DFT results

c-Si, B-vacancy complex, net spin 1 μB at charge 0 and 2 μB at charge -1 / r2SCAN (remark: the spin is unsure; such values missed their lab check) / relaxation energy in charge state 0, from the equilibrium geometry of charge state -1: 0.13 eV / dimensionless Huang–Rhys coupling constant S for the defect relaxing in charge state 0 from its charge -1 geometry: 10 / ħω_eff, charge state q = 0, along the 0/-1 configuration coordinate: 13 meV / relaxation energy in charge state -1, from the equilibrium geometry of charge state 0: 0.19 eV / dimensionless Huang–Rhys coupling constant S for the defect relaxing in charge state -1 from its charge 0 geometry: 13 / ħω_eff, charge state q = -1, along the 0/-1 configuration coordinate: 15 meV
substitutional In at the Rh site 4.3 Å below the Al/Rh-terminated RhAl(110) surface / rev-vdW-DF2 (remark: this method missed its lab check on pure metals) / substitution energy of In for Rh (In referenced to gas-phase InH3 minus 3/2 H2, Rh to solid Rh): 1.84 eV
AlN(10-10), with one F on each top Al and one H on each top N, surface Al atom (bonded to 4 N; 2.4 Å below the surface's top heavy atom; one of 6 alike) / PBEsol ΔSCF on r2SCAN+rVV10 geometries (remark: its lab check passed, but had no case like this; its calibration, in a metal, may not carry over) / Al 2p3/2 binding energy (referenced to the vacuum level, calibrated to one measured line): 80.02 eV
amorphous In-Ga-Zn-O (In:Ga:Zn = 2:1:2), O atom (bonded to 2 In and 1 Ga; 1.52 Å from the defect) at interstitial H (charge +1; as a hydroxyl; nearest metals Ga at 2.3 Å, Ga at 2.3 Å, Zn at 2.7 Å, In at 2.8 Å and Zn at 3.0 Å) / LAK on r2SCAN geometries (remark: such values missed their lab check; a learned potential made the glass) / ¹⁷O NMR quadrupolar coupling parameter C_Q: 3.51 MHz
non-crystalline In-Zn oxide of metal composition In:Zn = 1:1, In atom (neighbours O at 2.13, 2.14, 2.19, 2.19, 2.27 and 2.37 Å; nearest metal Zn at 2.87 Å; 4.28 Å from the defect) at an O vacancy (charge +1; the missing O was bonded to 1 In and 2 Zn; nearest metals Zn at 1.8 Å, In at 2.0 Å, Zn at 2.3 Å, Zn at 3.4 Å and Zn at 3.5 Å) / LAK on r2SCAN geometries (remark: not checked against measurements; a learned potential made the glass; the isotropic part lacks core polarization; this form is never the stable one in HSE06) / isotropic hyperfine interaction with the indium-115 nucleus: -26.9 MHz / principal ¹¹⁵In hyperfine coupling constant of least magnitude: -26.4 MHz / A_mid(¹¹⁵In) (hyperfine principal value of intermediate magnitude): -27.0 MHz / ¹¹⁵In hyperfine coupling tensor principal component (largest in magnitude): -27.3 MHz
non-crystalline Si3N4 with 4.3 surface NH2 and 4.3 surface NH per square nanometer, TaCl5 adsorbed, 1.16 nm² cell / rev-vdW-DF2//r2SCAN+rVV10 (remark: not checked against measurements; includes a surface proton's move; one patch of a glass that a learned potential made; the slab has a lower form) / ΔE_ads for the molecularly adsorbed state (negative = stable): -1.79 eV
pristine W(100), one impact of a neutral 15 eV He atom, incident along the normal, on a line that passes 1.65 Å from W at the top and 1.80 Å from W at the top, slab at 0 K, depths below the host's highest atom, negative above it / r2SCAN molecular dynamics (remark: one trajectory, not a mean) / projectile depth after 0.5 fs: -3.07 Å / projectile depth after 2.9 fs: -2.42 Å / projectile depth after 5.4 fs: -1.77 Å / projectile depth after 7.9 fs: -1.12 Å / projectile depth after 10.5 fs: -0.48 Å / projectile depth after 13.5 fs: 0.16 Å
an isolated pair of neutral Mg and S atoms, lowest electronic state found, relative to the separate atoms / scalar-relativistic PBE0 (remark: not checked against measurements) / V(r = 0.4 Å): 933.9 eV / V(r = 0.45 Å): 719.1 eV / V(r = 0.5 Å): 538.7 eV / V(r = 0.6 Å): 302.0 eV / V(r = 0.7 Å): 178.5 eV / V(r = 0.8 Å): 111.4 eV
amorphous In-Ga-Zn-O (In:Ga:Zn = 2:1:3), O atom (bonded to 3 In and 1 Zn; 3.03 Å from the defect) at an O vacancy holding two H (charge 0; as two H on metals; the missing O was bonded to 1 In and 2 Zn; nearest metals Zn at 2.2 Å, In at 2.2 Å, Zn at 2.4 Å, In at 2.9 Å and Zn at 3.2 Å) / r2SCAN (remark: not checked against measurements; a learned potential made the glass; with the core hole its sign may differ) / initial-state O 1s core-level binding energy shift relative to the O average in the defect-free film: 0.11 eV / initial-state contribution to the O 1s binding energy shift, referenced to the same atom with no defect present: 0.11 eV
electron-impact ion-pair formation from gas-phase GaHBr2 giving GaHBr⁺ and Br⁻ / PBE0-D3(BJ)//ωB97X-D3(BJ) (remark: not checked against measurements) / thermodynamic threshold (T = 0 K): 7.86 eV
N-terminated (10-11) surface of epsilon-phase TaN containing one Cu-on-Ta point defect at a depth of 0.6 Å / rev-vdW-DF2 / Cu z-coordinate relative to the top atoms of the clean slab (positive towards vacuum): -0.69 Å / off-site relaxation distance of copper: 0.49 Å / nearest-neighbor Cu–N distance: 1.94 Å / partial charge on Cu from Bader analysis: 0.39 e / maximum host-atom displacement Δr_max: 0.20 Å
polar orthorhombic (Pca2_1) HfO2, Si on 6.25% of cation sites, dopants filling adjacent cation planes in turn, planes normal to the polar phase's c axis, stress-free, Hf30Si2O64 cell, uniform polarization reversal through the tetragonal structure / HSE06 on r2SCAN+rVV10 geometries (remark: not checked against measurements; the tetragonal structure is distorted) / activation barrier for ferroelectric switching: 21.6 meV per formula unit